{"compound": "anti-K2NiF4-type K4OBr2", "system": "uniaxial strain ∥ [110]: +1%", "method": "DFT (r2SCAN)", "calculated band gap [eV]": 1.39}